Simulation summary

Calculations on GdAgOSe [I41md] with GGA-PBEsol yield a formation enthalpy of -1.5 eV per atom.
Calculations on WTiCGe [R3m] with r²SCAN yield a formation enthalpy of -0.4 eV per atom.